Computed values

Al2MgO4 spinel was studied in HSE06 hybrid DFT, where its calculated E_g (direct) equals 7.22 eV, its ρ equals 3.59 g/cm3 and its E_compound − E_competing phases equals -47 meV atom⁻¹. In the lab, it shows a density of 3.55 g/cm³ (spinel, given as specific gravity).

GeIr (P2_13, #198) was studied in r2SCAN meta-GGA, where its G-modulus equals 41.1 GPa and its Young's modulus E equals 111 GPa.

FeGeO6Ra2 (P2_1, #4) was studied in r2SCAN meta-GGA, where its heat of formation equals -2.25 eV atom⁻¹.

GaLi2Rh4Zn (P4/mmm, #123) was studied in r2SCAN meta-GGA, where its heat of formation equals -0.38 eV atom⁻¹.